1. Re3Fe7Ni2Pd2 (P4mm): PBEsol formation energy 0.06 eV per atom
2. MnCoGe (Pnma): SevenNet-l3i5 (machine-learned potential) formation energy -0.24 eV per atom
3. ZnSbP (P3m1): PBEsol formation energy 0.08 eV per atom
4. Fe4Co3Ni (Pmmm): GAM formation energy -0.09 eV per atom